First-principles data

TPSS gives Pt4SiPb3 (#6) a density of states within about 0.2 eV of the Fermi level of 0.380 states/eV per atom. PBE gives MoW2O9 (#65) (remark: doubtful: it includes the strain energy of another functional's geometry) a formation energy of -2.0 eV/atom. rev-vdW-DF2 predicts that TiMoN2 (#123) has a volume of 10 Å³/atom. PBEsol predicts that antifluorite beryllium carbide (under biaxial strain of +0.8% in the (110) plane) (remark: without LO-TO splitting) has a highest zone-center phonon frequency of 704 cm-1. PBE gives NbInBa4O8 (#12) (under biaxial strain of +3% in the (100) plane) a calculated band gap of 2.5 eV. LAK gives NiPtGe2 (#26) (under biaxial strain of -0.8% in the (001) plane) a density of states within about 0.2 eV of the Fermi level of 0.261 states/eV per atom. AM05 predicts that Zn3SeTe2 (#119) (Imm2-ordered) has a calculated band gap of 1.1 eV. PBEsol predicts that AlGaInN3 (#156) has a calculated band gap of 0.8 eV. PBE gives W4TaC5 (#187) (under biaxial strain of +3% in the (0001) plane) a density of states within about 0.2 eV of the Fermi level of 0.272 states/eV per atom. PBEsol predicts that Hg3CdSe2Te2 (#6) (under biaxial strain of -2.4% in the (001) plane) has an energy relative to the unstrained cell of 9.120 meV/atom and a mean in-plane stress, positive in tension of -1.893 GPa. PBEsol gives HgLi4GeO4 (#12) a lattice constant a of 12.69 Å, a lattice constant b of 2.937 Å, a lattice constant c of 5.895 Å, a density of 5.675 g/cm³, a mean distance to the nearest neighbour of 1.927 Å and a β of the conventional cell of 103.6 °. PET-MAD-S 1.6 (machine-learned potential) gives GaIn2NAs2 (#44) a bulk modulus of 79 GPa. optB88-vdW predicts that WTaSe2Te2 (#187) has a density of states within about 0.2 eV of the Fermi level of 0.535 states/eV per atom. PBE gives NbZrHf2O8 (#25) (under biaxial strain of +2% in the (001) plane) a calculated band gap of 0.0 eV. revTPSS predicts that ordered W0.25Mo0.75 (#123) (under biaxial strain of +1.5% in the (001) plane) has a density of states within about 0.2 eV of the Fermi level of 0.547 states/eV per atom and a mean Fermi velocity of 4.860 10⁵ m/s. PBEsol gives Zr2SrBaO6 (#160) (biaxially strained by +2.25% in the (0001) plane, cell otherwise fixed) a hole mass (harmonic mean over directions) of 1.355 m_e, an energy relative to the unstrained cell of 15.49 meV/atom and a mean in-plane stress, positive in tension of 7.644 GPa.